Compound	System	Functional	Remark	Relative energy of the final state (zero: separated neutral site and NH₃ gas molecule) [eV]
ordinary bond between two As atoms in the near-interface region of Al₂O₃ on (001)-oriented, As-terminated In₀.₅Ga₀.₅As	1.2 Å into the In0.5Ga0.5As from interface 1, the upper As-terminated (001) face of In0.5Ga0.5As against Al2O3, total charge 0, reaction: among the atoms of As-As + NH3, a step that breaks As-Al, O-Al and N-H and forms As-H	r2SCAN+rVV10	one path at one site in one model; the products have a lower arrangement; not checked against measurements	-0.27